First-principles data

Compound  Space group  Case  Theory  Remark  Result
NiAg  R-3m  -  EAM (force field)  without LO-TO splitting  highest Γ-point phonon frequency 225 cm-1
ordered BiInSe1.5Te1.5  Cm  -  PBE+D3(BJ)  -  calculated bandgap 0.00 eV
LaLuSi2O7  C2  +2.25% shear strain between [100] and [010]  PBE0@PBE  -  calculated Eg^dir 7.524 eV
cadmium hafnate  R32  -  DFT (PBE)  -  volume 13.5 A^3/atom
ordered Sn0.25Ge0.25Si0.5O2  Cmm2  under uniaxial strain of +3.6% in the [100] direction, other dimensions fixed  rigid-ion Morse (force field)  -  strain-induced change in total energy 16.25 meV atom⁻¹; uniaxial normal stress (compression negative) 14.32 GPa
Sr3HfSnO7  I4mm  +1.5% biaxial strain in the (001) plane  MACE-MPA-0 (machine-learned potential)  -  volume 15.1 A^3/atom
SnGeO4  Cmmm  +1% biaxial strain in the (001) plane  rigid-ion Morse (force field)  without LO-TO splitting  highest Γ-point phonon frequency 894 cm-1
Al6AsSb5  P3m1  -  SevenNet-0 (machine-learned potential)  -  E_form -0.22 eV atom⁻¹
MgCdZnO3  Imm2  under uniaxial strain of -3% in the [100] direction  PBE0@PBE  -  calculated bandgap 2.90 eV
Mg3SiSe  P3m1  -  MACE-MPA-0 (machine-learned potential)  -  volume 22.6 A^3/atom
ordered Ta0.5Nb0.5C  P4/mmm  -  DFT (r2SCAN)  -  volumetric mass density 11.05 g/cm³; mean NN distance 2.235 Å; unit cell dimension a 3.165 Å; c-axis length 4.469 Å; average distance from the C site to its 6 nearest neighbors 2.237 Å
YSc2N3  P-3m1  -  DFT (PBEsol)  -  density of states N(E) averaged over approximately EF ± 0.2 eV 0.028 states/eV per atom; Voigt–Reuss–Hill shear modulus 146.2 GPa; E_Hill 351.0 GPa; second-order elastic constant C11 385.7 GPa; second-order elastic constant C12 100.2 GPa; second-order elastic constant C13 96.13 GPa
W6AlSiC4  P-6m2  -  DFT (PBE)  -  density of states N(E) averaged over approximately EF ± 0.4 eV 0.622 states/eV per atom
ordered Mg0.125Cd0.5Zn0.375O  Pm  under uniaxial strain of +1.2% in the [001] direction  HSE06@PBE  -  calculated bandgap 1.78 eV
In4P2AsBi  R3m  -  GFN1-xTB (tight binding)  -  Voigt–Reuss–Hill shear modulus 15.92 GPa; E_Hill 43.43 GPa; second-order elastic constant C11 78.21 GPa; second-order elastic constant C12 43.95 GPa; second-order elastic constant C13 38.67 GPa; second-order elastic constant C33 79.29 GPa
Co2PtSi6  I4/mmm  -  SevenNet-0 (machine-learned potential)  -  volume 13.9 A^3/atom